DFT results

CsCl-type GdAg; DFT-PBEsol; electrical resistivity at 300 K: 23.0 micro-ohm cm